Simulation summary

Si: silicon with 2 Si removed, in charge state +1, structure 3a47be by PBEsol → energy from the start -1.27 eV